DFT results

Formula  Space group  Case  Method  Result
Al8Zr3Y  P3m1, No. 156  -  DFT (r2SCAN)  lattice constant a 5.325 Å; lattice constant c 8.894 Å; density 4.397 g/cm³; mean distance to the nearest neighbour 2.793 Å
NiCo2Ge2  R3m, No. 160  at 4 GPa  DFT (r2SCAN)  lattice constant a 3.860 Å; lattice constant c 13.38 Å; density 9.287 g/cm³; mean distance to the nearest neighbour 2.341 Å; shortest distance from Co to its first shell of neighbours 2.314 Å; longest distance from Co to its first shell of neighbours 3.002 Å